DFT results

HSE06 hybrid DFT run on an O vacancy with added 2 F near the interface of orthorhombic Hf0.5Zr0.5O2(100) on amorphous Al2O3, 0.7 Å into the amorphous Al2O3 from interface 1 (remark: one site in one model; a metastable level; this method missed its lab check) finished: defect charge transition energy (+1/0) above the valence band edge of orthorhombic Hf0.5Zr0.5O2 = 1.19 eV
TASK run on O vacancy with 2 N in place of 2 O beside it near the interface of orthorhombic Hf0.5Zr0.5O2(100) on amorphous SiO2, in orthorhombic Hf0.5Zr0.5O2, 0.7 Å from interface 1 (remark: one site in one model; a metastable level in HSE06; includes a wider rearrangement of the stack; the same calculation in HSE06 missed its lab check) finished: defect charge transition energy (+1/0) above the valence band edge of orthorhombic Hf0.5Zr0.5O2 = 1.87 eV